Crystal & System & Method & Remark & Li 1s core-level binding energy shift relative to substitutional Li on the Ga site in charge state -2 [eV] \\
\hline
beta-Ga₂O₃ & complex of oxygen-site nitrogen and an interstitial lithium atom (N_O–Liᵢ), charge 0, on the O site with 4 Ga at 1.87 to 2.07 Å, atom: Li with 4 O at 1.77 to 2.13 Å and 2 Ga at 2.30 to 2.34 Å, part of the defect & PBEsol ΔSCF on r2SCAN geometries & such values missed their lab check, which had only other elements & 1.45 \\